Computed values

We ran r2SCAN + transition-state theory on interstitial O in amorphous In-Ga-Zn oxide (In:Ga:Zn = 1:1:2) (mean over sites) (remark: a learned potential made the glass; not checked against measurements; it may sooner change its charge at some sites; a lower hop is often missed) and found that its decimal logarithm of the per-second rate at which the extra oxide ion moves on over the lowest barrier, charge -2, at 100 °C is 1.8, its decimal logarithm of the per-second rate at which the extra oxide ion moves on over the lowest barrier, charge -2, at 250 °C is 5.1 and its decimal logarithm of the per-second rate at which the extra oxide ion moves on over the lowest barrier, charge -2, at 400 °C is 7.0.